At the r²SCAN level, N substituting for O (next to 1 Cd and 5 Mg) in Mg3CdO4 (Cmmm) (1 in 16) shows a ΔE_sub of 5.45 eV.

According to ωB97X, HgAl4Sb4Te (Cm) has a calculated VBM–CBM gap of 5.66 eV.

According to r²SCAN, zinc arsenide (ZnAs2) (Pna21) has a photon energy at which the absorption coefficient reaches 10 μm⁻¹ of 1.883 eV, a 589 nm reflectivity of 38.78 %, a refractive index n (λ = 589 nm) of 4.165, an imaginary part of the refractive index at 589 nm of 0.732, a refractive index n (λ = 193 nm) of 1.599 and an imaginary part of the refractive index at 193 nm of 2.492.

At the r²SCAN+rVV10 level, a substitutional As impurity at the Zn site in ZnAl2O4 spinel (1-in-4 replacement) shows a calculated max. energy gap near EF of 1.047 eV and a calculated energy separation between the highest filled and lowest empty states of 1.047 eV.

At the HSE level, Zr3Pd4Sb2As2 (I-42m) shows a V/N of 21.3 Å³/atom.

At the MACE-MPA-0 (machine-learned potential) level, a substitutional Ge impurity at the Al site in intermetallic Pt7Al (Fm-3m) (1-in-4 replacement) shows a ΔE_sub of 1.62 eV.

At the r²SCAN level, Mo4InGeC2 (P-6m2) shows a unit cell dimension a of 3.135 Å and a length of lattice vector c of 13.12 Å.

At the r²SCAN level, the (11-20) surface of Ta4CN3 (P-6m2) (4.4 Å film) shows an average distance from each atom to its closest neighbor of 2.096 Å, a slab thickness d between the centres of the outermost atoms of 2.781 Å and a shortest interatomic distance d_min of 2.043 Å.

At the GGA-PBEsol level, Pr2SOTe (F222) shows a volumetric mass density of 6.429 g cm⁻³, an average distance from each atom to its closest neighbor of 2.730 Å, an average bond length from O to its 4 closest atoms of 2.526 Å and an average bond length from S to its 4 closest atoms of 2.526 Å.

Measurements on bulk GaS (β) find a band gap of 2.5 eV (indirect). At the r²SCAN level, the (100) facet of gallium sulfide (GaS) (Pnnm) (thickness t = 10.4 Å) shows a calculated VBM–CBM gap of 1.85 eV.

According to DD-RSH-CAM, a neutral vacancy on the N sublattice in K2SrNiN6O12 (Fm-3) (simulation box of 44 atoms) has a calculated max. energy gap near EF of 5.879 eV, a calculated energy separation between the highest filled and lowest empty states of 5.879 eV, a total magnetic moment per cell of 5 μB and a maximum site-projected spin moment of 1.765 μB.

At the WC level, neutral antisite Si on the Sn sublattice in Nb4C2SiSn (P-6m2) (32-site supercell, all Δμ = 0 relative to the elemental phases) (remark: doubtful: it includes the strain energy of another functional's geometry) shows a defect formation enthalpy ΔHf of 0.03 eV.

At the MACE-MPA-0 (machine-learned potential) level, the (11-20) facet of beryllium cadmium mercury sulfide (BeCdHgS3) (P3m1) (thickness t = 7.8 Å) shows a surface energy per unit area of 0.08 J m-2.

According to HISS, the (11-20) facet of yttrium silver sulfide (YAgS2) (P3m1) (thickness t = 8.0 Å) has an electron affinity (EA) of 2.33 eV.

According to optB88-vdW, a neutral C interstitial in Pt9Sn2Bi (P4/mmm) (24-atom cell, from the pure elements) (remark: doubtful: it includes the strain energy of another functional's geometry) has a defect formation enthalpy ΔHf of 3.30 eV.

According to BLYP, the (0001) facet of hexagonal LaH3O3 (P63/m) (thickness t = 5.7 Å) (remark: doubtful: it includes the strain energy of another functional's geometry) has a surface energy per unit area of 0.56 J m-2.